Calculations on a nearest-neighbor Zr_Hf–O_i pair in ferroelectric orthorhombic HfO2 (charge -1, spin 1/2, about C1 symmetry, nucleus: Hf with 8 O at 2.06 to 2.48 Å, 2.1 Å from the atom with the most spin) with HSE (remark: this charge is never the stable one; the electron may be partly the host's own) yield a spin density integrated over the atom's Voronoi cell of -0.013 electrons, a s-orbital spin population in the atom's PAW sphere of -0.001 electrons, a p contribution to the site's PAW-sphere spin magnetisation of -0.001 electrons and an atomic d spin population ρ_d (PAW sphere) of -0.012 electrons.